{"compound": "Al4P3As", "space_group": "Amm2", "system": "Sn substituting for Al (next to 1 As and 3 P), 1 in 16", "method": "PBE", "remark": "doubtful: it includes the strain energy of another functional's geometry", "substitutional energy [eV]": 2.01}
{"compound": "CoNiSi4", "space_group": "R-3m", "system": "silver-for-cobalt substitution, 1 out of 4", "method": "PBE", "substitutional energy [eV]": 3.83}
{"compound": "AuGaLi2", "space_group": "F-43m", "system": "silicon-for-gallium substitution, 1 out of 8", "method": "PBEsol", "substitutional energy [eV]": 0.09}
{"compound": "rock-salt TiN", "space_group": "Fm-3m", "system": "In substituting for Ti, 1 in 16", "method": "MACE-MPA-0 (machine-learned potential)", "substitutional energy [eV]": 5.41}
{"compound": "GaInN2", "space_group": "P3m1", "system": "silicon-for-indium substitution, 1 out of 9", "method": "LDA", "substitutional energy [eV]": -2.54}
{"compound": "HfN3TiZr", "space_group": "P3m1", "system": "sodium-for-zirconium substitution, 1 out of 4", "method": "PET-OMat-S (machine-learned potential)", "substitutional energy [eV]": 2.12}
{"compound": "Al5Mo", "space_group": "P-1", "system": "cadmium-for-aluminum substitution (next to 9 Al and 3 Mo), 1 out of 30", "method": "PBE", "substitutional energy [eV]": 0.90}
{"compound": "InN3ScY", "space_group": "P3m1", "system": "mercury-for-indium substitution, 1 out of 4", "method": "r2SCAN", "substitutional energy [eV]": 3.54}
{"compound": "hcp Li", "system": "substitutional gallium, 1 out of 36", "method": "revPBE", "remark": "doubtful: it includes the strain energy of another functional's geometry", "substitutional energy [eV]": -0.81}
{"compound": "CuAu-ordered AlGaN2", "space_group": "P-4m2", "system": "sulfur-for-nitrogen substitution, 1 out of 16", "method": "revPBE+D3(BJ)", "remark": "doubtful: it includes the strain energy of another functional's geometry", "substitutional energy [eV]": 2.11}
{"compound": "InBSb2", "space_group": "P-4m2", "system": "Ge substituting for In, 1 in 8", "method": "PBE", "remark": "doubtful: it includes the strain energy of another functional's geometry", "substitutional energy [eV]": 0.46}
{"compound": "Al4CuIr", "space_group": "I422", "system": "cadmium-for-aluminum substitution, 1 out of 16", "method": "PBEsol", "substitutional energy [eV]": 0.92}
{"compound": "Ga3Li", "space_group": "Pm-3m", "system": "zirconium-for-lithium substitution, 1 out of 8", "method": "SevenNet-0 (machine-learned potential)", "substitutional energy [eV]": -1.06}
{"compound": "Ba2NbO6Ti", "space_group": "P4/mmm", "system": "phosphorus-for-oxygen substitution (next to 2 Ti), 1 out of 24", "method": "PBEsol", "substitutional energy [eV]": 6.24}
{"compound": "Al2Ga2NP3", "space_group": "C2", "system": "germanium-for-nitrogen substitution, 1 out of 4", "method": "PBE", "substitutional energy [eV]": 2.60}
{"compound": "MgO4Zn3", "space_group": "P3m1", "system": "cadmium-for-magnesium substitution, 1 out of 4", "method": "PW91", "remark": "doubtful: it includes the strain energy of another functional's geometry", "substitutional energy [eV]": 3.52}
{"compound": "NbReSi", "space_group": "P31m", "system": "germanium-for-silicon substitution (6-fold site), 1 out of 9", "method": "r2SCAN+SOC", "remark": "doubtful: it includes the strain energy of another functional's geometry", "substitutional energy [eV]": 1.08}
{"compound": "NbO8TaY2", "space_group": "C2", "system": "fluorine-for-oxygen substitution (site 4 of 4), 1 out of 16", "method": "SevenNet-l3i5 (machine-learned potential)", "substitutional energy [eV]": 0.51}
{"compound": "NbS6Se2Sn3", "space_group": "P-3m1", "system": "bromine-for-selenium substitution, 1 out of 6", "method": "PET-MAD-S 1.6 (machine-learned potential)", "remark": "doubtful: it includes the strain energy of another functional's geometry", "substitutional energy [eV]": -0.54}
{"compound": "As2Mg2Sr", "space_group": "P-3m1", "system": "antimony-for-magnesium substitution, (0001) biaxial strain ε∥ = -3% (ordered-cell indexing), 1 of 12 sublattice sites", "method": "PBE", "remark": "doubtful", "substitutional energy [eV]": 2.82}
{"compound": "InGaO3", "space_group": "R32", "system": "Zn substituting for In, 1 in 8", "method": "PBEsol", "substitutional energy [eV]": 2.15}
{"compound": "Pt", "system": "substitutional gold, 1 out of 27", "method": "PET-OMAD-S (machine-learned potential)", "substitutional energy [eV]": 0.30}
{"compound": "SSnTe", "space_group": "P3m1", "system": "arsenic-for-sulfur substitution (site 1 of 2), 1 out of 8", "method": "rev-vdW-DF2", "remark": "doubtful: it includes the strain energy of another functional's geometry", "substitutional energy [eV]": 0.96}
{"compound": "HgSeTeZn", "space_group": "R3m", "system": "indium-for-mercury substitution, 1 out of 7", "method": "PBE+D3(BJ)", "remark": "doubtful: it includes the strain energy of another functional's geometry", "substitutional energy [eV]": 0.00}